Simulation summary

the interface of AlAsP (P content 12.5%) with InGaP (In content 68.75%) on a (001) AlAs0.875P0.125 substrate was studied in HSE06 with spin–orbit coupling, where its electron barrier from the first layer into the second equals -0.109 eV, its hole barrier from the first layer into the second equals -0.207 eV, its theoretical first layer's gap equals 1.990 eV and its theoretical second layer's gap equals 1.675 eV. the interface of HgZnS (Hg content 50%) with ZnSeTe (Te content 6.25%) on a (110) Zn0.1875Mg0.8125S substrate was studied in HSE06 with spin–orbit coupling, where its electron barrier from the first layer into the second equals 1.005 eV, its hole barrier from the first layer into the second equals -0.398 eV, its theoretical first layer's gap equals 1.586 eV and its theoretical second layer's gap equals 2.193 eV. the interface of MgTe with CdMgTe (Cd content 68.75%) on a (001) CdTe substrate was studied in HSE06 with spin–orbit coupling, where its electron barrier from the first layer into the second equals -0.734 eV, its hole barrier from the first layer into the second equals -0.475 eV, its theoretical first layer's gap equals 2.935 eV and its theoretical second layer's gap equals 1.725 eV. Within a dielectric-dependent hybrid with spin–orbit coupling, the interface of KTaO3 with BaTi0.75Ge0.25O3 on a (001) SrTiO3 substrate (remark: this method failed a lab check: barrier for electrons) is found to have an electron barrier from the first layer into the second of 0.133 eV. the interface of K0.5Na0.5NbO3 with BiScO3 on a (001) KSbO3 substrate was studied in a dielectric-dependent hybrid with spin–orbit coupling (remark: this method failed a lab check: barrier for electrons), where its electron barrier from the first layer into the second equals 1.232 eV. Within HSE06 with spin–orbit coupling, the interface of GaAs0.75P0.1875Sb0.0625 with Ge on a (110) Ge substrate (remark: this method failed a lab check: barrier for electrons) is found to have an electron barrier from the first layer into the second of -0.052 eV. the interface of InAsSb (Sb content 31.25%) with AlGaSb (Al content 87.5%) on a (110) InAs substrate was studied in HSE06 with spin–orbit coupling, where its electron barrier from the first layer into the second equals 1.143 eV, its hole barrier from the first layer into the second equals 0.098 eV, its theoretical first layer's gap equals 0.079 eV and its theoretical second layer's gap equals 1.320 eV. Within HSE06 with spin–orbit coupling, the interface of InAsP (P content 43.75%) with InAlP (In content 68.75%) on a (001) InP substrate is found to have an electron barrier from the first layer into the second of 0.679 eV, a hole barrier from the first layer into the second of 0.389 eV, a theoretical first layer's gap of 0.767 eV and a theoretical second layer's gap of 1.835 eV. the interface of InP with ZnSeTe (Te content 37.5%) on a (110) InP substrate was studied in HSE06 with spin–orbit coupling (remark: this method failed a lab check: barrier for electrons), where its electron barrier from the first layer into the second equals 0.396 eV. the interface of AlGaAs (Al content 75%) with Al0.3125Ga0.6875As0.9375P0.0625 on a (001) GaAs substrate was studied in HSE06 with spin–orbit coupling, where its electron barrier from the first layer into the second equals 0.040 eV, its hole barrier from the first layer into the second equals -0.229 eV, its theoretical first layer's gap equals 1.961 eV and its theoretical second layer's gap equals 1.772 eV. Within HSE06 with spin–orbit coupling, the interface of Hg0.3125Zn0.6875S0.75Se0.25 with ZnSeTe (Te content 18.75%) on a (001) GaAs substrate is found to have an electron barrier from the first layer into the second of 0.727 eV, a hole barrier from the first layer into the second of -0.506 eV, a theoretical first layer's gap of 1.785 eV and a theoretical second layer's gap of 2.006 eV. Within HSE06 with spin–orbit coupling, In0.0625Al0.0625Ga0.875P/In0.8125Ga0.1875P on GaAs(001) is found to have an electron barrier from the first layer into the second of -0.147 eV, a hole barrier from the first layer into the second of 0.014 eV, a theoretical first layer's gap of 1.697 eV and a theoretical second layer's gap of 1.564 eV. In0.4375Al0.5625As0.375Sb0.625/InAs0.875Sb0.125 on AlSb(001) was studied in HSE06 with spin–orbit coupling, where its electron barrier from the first layer into the second equals -1.010 eV, its hole barrier from the first layer into the second equals 0.062 eV, its theoretical first layer's gap equals 1.050 eV and its theoretical second layer's gap equals 0.102 eV. Within HSE06 with spin–orbit coupling, In0.25Al0.75As0.375P0.625/GaAs on GaAs(110) is found to have an electron barrier from the first layer into the second of -0.050 eV, a hole barrier from the first layer into the second of -0.652 eV, a theoretical first layer's gap of 2.006 eV and a theoretical second layer's gap of 1.304 eV. Within HSE06 with spin–orbit coupling, the interface of AlAsSb (Sb content 18.75%) with InAlP (In content 50%) on a (001) GaAs substrate is found to have an electron barrier from the first layer into the second of 0.033 eV, a hole barrier from the first layer into the second of 0.631 eV, a theoretical first layer's gap of 1.535 eV and a theoretical second layer's gap of 2.199 eV. Within a dielectric-dependent hybrid with spin–orbit coupling, the interface of β-(Al0.75In0.25)2O3 with β-(Al0.125Ga0.875)2O3 on a (001) β-(Al0.75In0.25)2O3 substrate is found to have an electron barrier from the first layer into the second of -0.587 eV, a theoretical first layer's gap of 6.105 eV and a theoretical second layer's gap of 5.227 eV.